Computed values

compound & system & theory & remark & binding energy of the Co 2p3/2 photoemission line (zero at the Fermi level, calibrated using one measured line) [eV] \\
\hline
bare Rh(111) & Co atom (bonded to H and 4 C, and to 3 Rh of the surface) of intact adsorbed CoCp2, coverage 1.01 per nm² & RPBE ΔSCF on r2SCAN+rVV10 geometries & its lab check passed, but had no case like this; partly dissociated, with a bond stretched by over 18%; includes a rearrangement of the slab; its calibration, in a metal, may not carry over; about the mean of a spin-split line; less sure for a transition metal in a compound & 777.70 \\
bare RuAl(110) & Co atom (bonded to 4 C and Co, and to Ru and Al of the surface) of intact adsorbed dicobalt hexacarbonyl tert-butylacetylene, coverage 1.00 per nm² & r2SCAN ΔSCF on r2SCAN+rVV10 geometries & its lab check passed, but had no case like this; partly dissociated, with a bond stretched by over 18%; its calibration, in a metal, may not carry over; at best metastable, as a reacted form is lower; less sure for a transition metal in a compound & 778.61 \\
uncovered (0001) face of cobalt & surface Co atom (bonded to 9 Co, and to Al of the adsorbate; level with the adsorbate-free surface's top heavy atom; one of 3 alike) beside the adsorbed product of the step AlMe* → Al* + Me* (earlier: AlMe3 monomer dissociates at its bond to Me, then the fragment gives Me to the face), θ = 1.19 nm⁻² & PBEsol ΔSCF on r2SCAN+rVV10 geometries & its lab check passed, but had no case like this; its calibration, in a metal, may not carry over; the product may have lower forms; about the mean of a spin-split line & 778.25 \\
uncovered (110) face of tungsten & Co atom (in C11H10Co2O5; bonded to 5 C and Co, and to W of the surface) of the adsorbed product of the step CCTBA → CO* + C11H10Co2O5* (CCTBA dissociates at its Co-C bond), θ = 0.88 nm⁻² & RPBE ΔSCF on r2SCAN+rVV10 geometries & its lab check passed, but had no case like this; its calibration, in a metal, may not carry over; the product may have lower forms; less sure for a transition metal in a compound & 779.35 \\